Calculated properties

We ran PBE+D3(BJ) on a sheet of W3S4Se2 (No. 8) (4 layers) (remark: doubtful) and found that its electron affinity χ is 3.4 eV.

When the (11-20) surface of In2PSb (No. 160) (4.4 Å film) is calculated with DFT (PBEsol), the electron affinity χ is 3.6 eV.

We ran r2SCAN meta-GGA on the (101) surface of Bi2O2Te (No. 139) (7.7 Å film) and found that its electron affinity χ is 3.2 eV.

We ran rev-vdW-DF2 on a sheet of 1T-PtS2 (3 layers) and found that its electron affinity χ is 5.1 eV.

When the (10-11) surface of Li3Bi (P63/mmc) (11.2 Å film) is calculated with DFT (PBEsol), the electron affinity χ is 2.7 eV.

When a sheet of WMoSe4 (No. 12) (1 layer) is calculated with DFT (PBEsol), the electron affinity χ is 3.8 eV.

Measurements on ZrO2 (phase not stated) find an electron affinity of 2.07 eV. We ran HSE06@PBE on the (100) surface of ferroelectric orthorhombic ZrO2 (8.0 Å film) and found that its electron affinity χ is 2.8 eV.

When the (100) surface of Na2MgCl4 (Pbam) (6.9 Å film) is calculated with PBEsol+D3, the electron affinity χ is 2.3 eV.

We ran DFT (PBEsol) on the (11-20) surface of Cd2SSe (No. 160) (4.2 Å film) and found that its electron affinity χ is 3.8 eV.

When a sheet of CrBr3 is calculated with DFT (PBEsol), the electron affinity χ is 4.6 eV.

We ran revPBE+D3(BJ) on a sheet of InS (R3m) (1 layer) and found that its electron affinity χ is 4.6 eV.

When a sheet of HfZrS4 (No. 12) (2 layers) is calculated with r²SCAN+D3(BJ), the electron affinity χ is 5.2 eV.

We ran HSE06@PBE on the (10-10) surface of Pb6S5Se (No. 164) (7.4 Å film) and found that its electron affinity χ is 4.0 eV.

We ran HSE06 hybrid DFT on the (100) surface of GaAl4Sb5 (No. 44) (6.5 Å film) and found that its electron affinity χ is 4.7 eV.

We ran HSE06 hybrid DFT on a sheet of Al3GaTe2SeS (remark: doubtful) and found that its electron affinity χ is 3.4 eV.

We ran r2SCAN meta-GGA on the (100) surface of CdSn2O3 (No. 12) (9.1 Å film) and found that its electron affinity χ is 2.8 eV.

We ran HSE06@PBE on a sheet of AsPTe3 (No. 12) (3 layers) and found that its electron affinity χ is 4.0 eV.

We ran DFT-LDA on the (001) surface of rutile GeO2 (No. 136) (7.2 Å film) and found that its electron affinity χ is 6.4 eV.

When the (11-20) surface of CdHgS2 (No. 156) (6.3 Å film) is calculated with HSE06@PBE, the electron affinity χ is 4.1 eV.

When a sheet of Ga2SeS (No. 160) (1 layer) is calculated with HSE06@PBE (remark: doubtful), the electron affinity χ is 3.3 eV.

We ran DFT (PBE) on the (100) surface of double perovskite Sr2MgWO6 (No. 87) (11.1 Å film) and found that its electron affinity χ is 3.5 eV.

When the (010) surface of InGa5As6 (Cm) (12.2 Å film) is calculated with DFT-LDA, the electron affinity χ is 4.1 eV.

We ran DFT-LDA on the (010) surface of AlInGa4As6 (No. 8) (12.2 Å film) and found that its electron affinity χ is 4.3 eV.

Measurements on GaN (P63mc) find an electron affinity of 4.1 eV. We ran DFT-LDA on the (110) surface of cubic GaN (8.0 Å film) and found that its electron affinity χ is 4.7 eV.